We ran r²SCAN on ZrTaVSi$_6$ [P2] (under uniaxial strain of +1.5% in the [010] direction, other dimensions fixed) and found that its average nearest-neighbor distance ⟨d$_{NN}$⟩ is 2.566 angstrom, its shortest V–neighbor distance in the first coordination shell is 2.544 angstrom and its longest V–X distance (X = first-shell neighbor) is 2.847 angstrom. We ran PBEsol on NiB [P6$_3$/mmc] (+3% (0001) biaxial strain, out-of-plane dimension fixed) and found that its average nearest-neighbor distance ⟨d$_{NN}$⟩ is 1.944 angstrom, its shortest Ni–neighbor distance in the first coordination shell is 2.166 angstrom and its longest Ni–X distance (X = first-shell neighbor) is 2.166 angstrom. When ScN [Fm$\bar{3}$m] (using the TiN cell parameters) is calculated with PBEsol, the average nearest-neighbor distance ⟨d$_{NN}$⟩ is 2.103 angstrom and the mean distance between the scandium site and the 6 closest atoms is 2.103 angstrom. We ran PBEsol on a 2D sheet of WTe$_2$ (ε$_{yy}$ = +1.6%, other strain components zero, y in-plane and ⊥ shortest lattice vector) and found that its average nearest-neighbor distance ⟨d$_{NN}$⟩ is 2.709 angstrom, its thickness excluding van der Waals radii is 3.599 angstrom, its shortest W–neighbor distance in the first coordination shell is 2.709 angstrom and its longest W–X distance (X = first-shell neighbor) is 2.719 angstrom. When chalcopyrite CuGaS$_2$ (+2.4% (100) biaxial strain, out-of-plane dimension fixed) is calculated with r²SCAN, the average nearest-neighbor distance ⟨d$_{NN}$⟩ is 2.328 angstrom, the shortest S–neighbor distance in the first coordination shell is 2.325 angstrom and the longest S–X distance (X = first-shell neighbor) is 2.338 angstrom. We ran PBE on FeCo$_2$Ni [C2/m] (under uniaxial strain of +3% in the [010] direction, other dimensions fixed) and found that its average nearest-neighbor distance ⟨d$_{NN}$⟩ is 2.497 angstrom, its shortest Ni–neighbor distance in the first coordination shell is 2.506 angstrom and its longest Ni–X distance (X = first-shell neighbor) is 2.570 angstrom. We ran PBE on Rb2TaNbO6 [P4/mmm] (+5.4% shear strain between [110] and [001]) and found that its average nearest-neighbor distance ⟨d$_{NN}$⟩ is 2.191 angstrom, its shortest Rb–neighbor distance in the first coordination shell is 2.817 angstrom and its longest Rb–X distance (X = first-shell neighbor) is 2.939 angstrom. We ran PBEsol on CdHgSSe [P3m1] (-3% (0001) biaxial strain, out-of-plane dimension fixed) and found that its average nearest-neighbor distance ⟨d$_{NN}$⟩ is 2.513 angstrom, its shortest Cd–neighbor distance in the first coordination shell is 2.482 angstrom and its longest Cd–X distance (X = first-shell neighbor) is 2.571 angstrom. We ran PBEsol on MnB2 [P6/mmm] (+1.6% biaxial strain in the (0001) plane, other dimensions held) and found that its average nearest-neighbor distance ⟨d$_{NN}$⟩ is 1.925 angstrom, its shortest Mn–neighbor distance in the first coordination shell is 2.269 angstrom and its longest Mn–X distance (X = first-shell neighbor) is 2.269 angstrom. We ran PBEsol on Fe$_5$Co$_3$ [Im$\bar{3}$m] (+3% (111) biaxial strain, out-of-plane dimension fixed) and found that its average nearest-neighbor distance ⟨d$_{NN}$⟩ is 2.427 angstrom, its shortest Fe–neighbor distance in the first coordination shell is 2.427 angstrom and its longest Fe–X distance (X = first-shell neighbor) is 2.491 angstrom. We ran PBE+D3(BJ) on WMo$_3$S$_4$Se$_4$ [P3m1] (under uniaxial strain of +3% in the [11$\bar{2}$0] direction, other dimensions fixed) and found that its average nearest-neighbor distance ⟨d$_{NN}$⟩ is 2.454 angstrom, its shortest Mo–neighbor distance in the first coordination shell is 2.403 angstrom and its longest Mo–X distance (X = first-shell neighbor) is 2.539 angstrom. When a 2D sheet of ordered W$_{0.5}$Mo$_{0.5}$O$_3$ (biaxial in-plane strain ε = -0.8%) is calculated with PBEsol, the average nearest-neighbor distance ⟨d$_{NN}$⟩ is 1.796 angstrom, the thickness excluding van der Waals radii is 6.400 angstrom, the shortest W–neighbor distance in the first coordination shell is 1.699 angstrom and the longest W–X distance (X = first-shell neighbor) is 1.928 angstrom. When HfTaNbN3 [Imm2] (+3.6% uniaxial strain along [001], other dimensions held) is calculated with PBE, the average nearest-neighbor distance ⟨d$_{NN}$⟩ is 2.215 angstrom, the shortest N–neighbor distance in the first coordination shell is 2.192 angstrom and the longest N–X distance (X = first-shell neighbor) is 2.478 angstrom. We ran PBEsol on a 2D sheet of InSbTe$_3$ (biaxial in-plane strain ε = +2%) and found that its average nearest-neighbor distance ⟨d$_{NN}$⟩ is 2.977 angstrom, its thickness excluding van der Waals radii is 6.910 angstrom, its shortest Sb–neighbor distance in the first coordination shell is 2.991 angstrom and its longest Sb–X distance (X = first-shell neighbor) is 3.141 angstrom. When ordered MoS$_{1.5}$Se$_{0.5}$ [P$\bar{3}$m1] (+1.5% [1$\bar{1}$00]/[11$\bar{2}$0] shear strain) is calculated with PBE+D3(BJ), the average nearest-neighbor distance ⟨d$_{NN}$⟩ is 2.416 angstrom, the shortest Mo–neighbor distance in the first coordination shell is 2.393 angstrom and the longest Mo–X distance (X = first-shell neighbor) is 2.521 angstrom. When Li10LaBa [Pmmm, orthorhombic] (at the lattice parameters of BaLaAg10) is calculated with PBEsol, the average nearest-neighbor distance ⟨d$_{NN}$⟩ is 2.765 angstrom and the mean distance between the Li site and its first-shell neighbors is 2.999 angstrom. We ran PBEsol on ScAlN2 [P4/mmm] (+1.6% biaxial strain in the (110) plane, other dimensions held) and found that its average nearest-neighbor distance ⟨d$_{NN}$⟩ is 2.147 angstrom, its shortest Sc–neighbor distance in the first coordination shell is 2.147 angstrom and its longest Sc–X distance (X = first-shell neighbor) is 2.192 angstrom. We ran PBE on ordered CoS$_{0.5}$Se$_{0.5}$ [C222] (using the Fe$_2$SSe cell parameters) and found that its average nearest-neighbor distance ⟨d$_{NN}$⟩ is 2.270 angstrom and its mean distance between the cobalt site and the 4 closest atoms is 2.310 angstrom. We ran PBE on ordered GaP$_{0.2}$Sb$_{0.8}$ [R3m] (using the In$_5$PSb$_4$ cell parameters) and found that its average nearest-neighbor distance ⟨d$_{NN}$⟩ is 2.759 angstrom and its mean distance between the gallium site and the 4 closest atoms is 2.818 angstrom. When Co$_2$TiAg [Pmm2] is calculated with PBEsol (remark: doubtful), the average nearest-neighbor distance ⟨d$_{NN}$⟩ is 2.505 angstrom and the b is 3.985 angstrom. When IrAsS [Pmn2$_1$] (using the IrPS cell parameters) is calculated with LDA, the average nearest-neighbor distance ⟨d$_{NN}$⟩ is 2.275 angstrom and the mean distance between the arsenic site and the 4 closest atoms is 2.339 angstrom. We ran r²SCAN on Hf$_3$SnO$_8$ [Immm] (using the Ti$_3$SnO$_8$ cell parameters) and found that its average nearest-neighbor distance ⟨d$_{NN}$⟩ is 1.974 angstrom and its mean distance between the hafnium site and the 6 closest atoms is 1.995 angstrom. We ran PBEsol on NiIrCo [P3m1] (+1.5% [0001]/[11$\bar{2}$0] shear strain) (remark: doubtful) and found that its average nearest-neighbor distance ⟨d$_{NN}$⟩ is 2.464 angstrom, its shortest Ni–neighbor distance in the first coordination shell is 2.423 angstrom and its longest Ni–X distance (X = first-shell neighbor) is 2.609 angstrom. When ScTi$_6$Nb [P$\bar{6}$m2] (+4.5% [1$\bar{1}$00]/[0001] shear strain) is calculated with PBEsol, the average nearest-neighbor distance ⟨d$_{NN}$⟩ is 2.822 angstrom, the shortest Sc–neighbor distance in the first coordination shell is 2.867 angstrom and the longest Sc–X distance (X = first-shell neighbor) is 2.978 angstrom. When CsAu$_2$Br$_3$ [Cmcm] (using the CsAu$_2$I$_3$ cell parameters) is calculated with PBE, the average nearest-neighbor distance ⟨d$_{NN}$⟩ is 2.856 angstrom and the mean distance between the Br site and its first-shell neighbors is 2.896 angstrom. When Pb3SnSTe3 [P4/mmm] (+1% biaxial strain in the (001) plane, other dimensions held) is calculated with PBEsol, the average nearest-neighbor distance ⟨d$_{NN}$⟩ is 3.064 angstrom, the shortest Pb–neighbor distance in the first coordination shell is 2.950 angstrom and the longest Pb–X distance (X = first-shell neighbor) is 3.328 angstrom. When K$_3$B$_2$Nb$_3$O$_{12}$ [P31m] (+2.4% (0001) biaxial strain, out-of-plane dimension fixed) is calculated with PBEsol, the average nearest-neighbor distance ⟨d$_{NN}$⟩ is 1.842 angstrom, the shortest K–neighbor distance in the first coordination shell is 2.849 angstrom and the longest K–X distance (X = first-shell neighbor) is 3.401 angstrom. When AlP [P6$_3$mc] (using the AlAs cell parameters) is calculated with PBE, the average nearest-neighbor distance ⟨d$_{NN}$⟩ is 2.478 angstrom and the mean distance between the phosphorus site and the 4 closest atoms is 2.482 angstrom. We ran PBE on InZn$_3$ [Pmm2] (using the CdZn$_3$ cell parameters) and found that its average nearest-neighbor distance ⟨d$_{NN}$⟩ is 2.740 angstrom and its mean distance between the indium site and the 12 closest atoms is 2.962 angstrom. When Mn$_2$ZnAl [P4/mmm] (+2.25% [110]/[001] shear strain) is calculated with PBEsol, the average nearest-neighbor distance ⟨d$_{NN}$⟩ is 2.557 angstrom, the shortest Mn–neighbor distance in the first coordination shell is 2.556 angstrom and the longest Mn–X distance (X = first-shell neighbor) is 2.711 angstrom. When Zr$_{10}$Al$_3$As$_3$ [P$\bar{6}$2m] (using the Zr$_{10}$Al$_3$Sb$_3$ cell parameters) is calculated with PBE, the average nearest-neighbor distance ⟨d$_{NN}$⟩ is 2.856 angstrom and the mean distance between the arsenic site and the 11 closest atoms is 3.054 angstrom. When Si$_5$P$_6$O$_{25}$ [R$\bar{3}$] (+3.6% (0001) biaxial strain, out-of-plane dimension fixed) is calculated with PBE, the average nearest-neighbor distance ⟨d$_{NN}$⟩ is 1.575 angstrom, the shortest Si–neighbor distance in the first coordination shell is 1.606 angstrom and the longest Si–X distance (X = first-shell neighbor) is 1.812 angstrom.